Computed values

zirconium iron aluminum silicide (Zr$_{4}$Fe$_{6}$AlSi) (P$\bar{3}$m1) | r²SCAN | calculated E$_{g}$: 0.00 eV
yttrium iridium oxide (Y$_{5}$Ir$_{2}$O$_{12}$) (C2/m) | r²SCAN | shear modulus: 70 GPa | E: 183 GPa
NaSn$_{6}$Ge$_{24}$MoTe$_{32}$(110) surface (Cm) | r2SCAN+rVV10 | surface energy γ: 0.37 J/m^2
half-Heusler ZrRuSb(111) surface | r²SCAN | surface energy γ: 1.43 J/m^2
Ta$_{4}$ReSb$_{11}$O$_{32}$ (P1), nonmagnetic calculation | r²SCAN | density: 7.14 g/cm3 | atomisation energy per atom: 5.21 eV per atom
Ga4SnO7 (Pmn21) | r²SCAN | density: 4.84 g/cm3 | energy above the lowest-energy combination of other phases: 95 meV/atom | atomisation energy per atom: 4.75 eV per atom
LuP2O2N3 (P21/c) | r²SCAN | heat of formation: -1.85 eV per atom
lead nickel vanadium oxide (PbNiV$_{2}$O$_{8}$) (C2/m) | r2SCAN+U | maximum on-site magnetic moment: 1.70 μB | magnetization: 0.00 T | lowest energy among non-FM spin configurations, referenced to FM: -1 meV per magnetic atom